Computed values

Compound	System	Functional	Remark	Result
reaction of the Cl⁻ anion with TaO(OH)2–OTaO(OH)2 (model compound for Ta2O5) that cleaves the Ta–O linkage in water	1 M etchant, 3 more waters treated explicitly, bond from the metal to the incoming group forms first	ωB97M-V/C-PCM//B3LYP-D4	this method missed its lab check; the metal has fewer neighbors than in many solids, so may react far more easily than its film; the metal may hold too few waters; ωB97M-V's barriers on metals are below measured ones; forms with a further bridge, which can be much lower, were left out	Gibbs energy barrier at 25 °C (largest rise from the reactants or any minimum reached first, even off the path) 76.4 kJ/mol; log10 of the Eyring rate per bond in s⁻¹ (25 °C, 1 mol/L of etchant) -0.6
surface decomposition of SiI2CH3* to SiICH3* + I* on the Si termination of TiSi2(111) in the C54 phase	-	optB88-vdW//rev-vdW-DF2	the same calculation in rev-vdW-DF2 missed its lab check	activation barrier from the adsorbed reactant 0.10 eV
one F atom replacing one Al atom 4.7 Å under the Al-terminated (001) face of theta-phase CuAl2	F does not stay on-site when relaxed	rev-vdW-DF2	this method missed its lab check on pure metals	substitution energy (F taken from gaseous HF minus ½ H2, Al returned to solid Al) 0.24 eV
gas-phase dissociation SiH(NHtBu)2⁺ → Si(NHtBu)2⁺ + H	-	ωB97M-V//ωB97X-D3(BJ)	not checked against measurements	dissociation energy at 0 K 3.93 eV
short-circuited W(110)/Pca2_1-ZrO2(001)/W(110) heterostructure	ferroelectric thickness 8 cation layers, mismatch strain applied to the bcc W metal, abrupt junctions, one domain, P referred to centrosymmetric cubic fluorite	r²SCAN+rVV10	not checked against measurements	out-of-plane electric field in the film (negative if it opposes the polarization) 0.7 MV/cm
gaseous HfOBr2⁻	doublet, anion of: dibromooxohafnium	ωB97X-D3(BJ)	-	Hirshfeld charge on the Hf atom 0.28 e; Hirshfeld charge on the O atom -0.57 e; Hirshfeld charge on each Br atom -0.35 e; Hirshfeld spin population on the Hf atom 0.93; Hirshfeld spin population on the O atom 0.00; Hirshfeld spin population on each Br atom 0.03
amorphous InGaZnO_x (In/Ga/Zn molar ratio 2/1/1)	Zn atom (neighbours O at 1.86, 1.91, 1.98 and 2.11 Å; nearest metal Zn at 2.72 Å), quenched, defect-free, sample ID 3	HSE06 ΔSCF on r²SCAN geometries	not checked against measurements; a learned potential made the glass	core-level Zn 2p binding-energy shift (relative to its element's mean in the defect-free film) 0.02 eV
O at the asymmetric 35.4° grain boundary (1 -4 1)/(-11 -4 5) (Σ27) in fcc Cu	energetically lowest configuration sampled, 9.83 solute atoms per square nanometre	DFT (r2SCAN)	the solute changed the boundary's structure; a lower structure may exist	shortest O-Cu distance 1.84 Å; mean Bader charge of the O solute atoms -1.11 e; mean Voronoi volume of the O solute atoms 10.2 Å³